{"compound": "Ca₆Te₅Se", "space_group": "C2/m", "method": "HSE06 hybrid DFT", "calculated band gap [eV]": 2.33}
{"compound": "C₈H₁₀Cu₂I₃NO₂", "space_group": "P1̄", "method": "HSE06 hybrid DFT", "calculated band gap [eV]": 1.25}
{"compound": "Ni14RuGe", "space_group": "Amm2", "method": "HSE06 hybrid DFT", "calculated band gap [eV]": 0.00}
{"compound": "CaDyCuTe₃", "space_group": "P2₁/m", "method": "HSE06 hybrid DFT", "remark": "4f levels left out", "calculated band gap [eV]": 1.04}
{"compound": "LaNiZr₂N₄", "space_group": "Cmcm", "method": "HSE06 hybrid DFT", "calculated band gap [eV]": 0.00}
{"compound": "Ba₅Ru₃O₁₂", "space_group": "Pnma", "method": "HSE06 hybrid DFT", "calculated band gap [eV]": 1.83}
{"compound": "Ir2CuZn8", "space_group": "Immm", "method": "r2SCAN meta-GGA", "calculated band gap [eV]": 0.00}
{"compound": "Li₄Ni₅O₁₀", "space_group": "P1̄", "method": "HSE06 hybrid DFT", "calculated band gap [eV]": 2.06}
{"compound": "Li3TcO4", "space_group": "Pmmn", "method": "HSE06 hybrid DFT", "calculated band gap [eV]": 3.01}
{"compound": "CsNa₂NpO₅", "space_group": "Immm", "method": "HSE06 hybrid DFT", "calculated band gap [eV]": 2.96}
{"compound": "Fe₂Ni₇Zn₂", "space_group": "P1̄", "method": "r2SCAN meta-GGA", "calculated band gap [eV]": 0.00}
{"compound": "RbCoNbSe₃", "space_group": "P2₁/m", "method": "r2SCAN meta-GGA", "calculated band gap [eV]": 0.22}